| crystal | space group | case | method | result |
|---|---|---|---|---|
| tetragonal nickel aluminum phosphide (Ni<sub>5</sub>AlP) | No. 123 | (1 1 2) facet, spin-unpolarized | r2SCAN meta-GGA | workfunction 4.97 eV |
| rhombohedral thallium terbium sulfide (TlTbS<sub>2</sub>) | No. 166 | hydrogen in an interstitial position (H<sub>i</sub>) | the study of a defect (r²SCAN+rVV10, against HSE06's band edges) | formation energy of the defect with the Fermi level at mid-gap, under growth conditions that favour it 1.73 eV; formation energy of interstitial H⁺ with the Fermi level at the valence band maximum 1.14 eV |
| orthorhombic Co-Al compound CoAl | No. 74 | spin-unpolarized | r2SCAN meta-GGA | atomic volume 11.6 Å3/atom |
| monoclinic BaGd<sub>7</sub>Sc<sub>8</sub>HO<sub>15</sub> | No. 8 | - | r2SCAN meta-GGA | calculated energy band gap 0.64 eV |